Computed values

Ba2Be2HfO6 (R-3m) was studied in DFT (r2SCAN), where its formation energy per atom equals -3.23 eV per atom.
Within DFT (r2SCAN), RuMg3Gd2 (No. 123) is found to have a formation energy per atom of -0.16 eV per atom.
Within hybrid DFT (HSE06), CaNaF3 (No. 194) is found to have a formation energy per atom of -3.38 eV per atom.
Within r2SCAN+rVV10, NbSeBr2 (No. 12) is found to have a formation energy per atom of -1.01 eV per atom.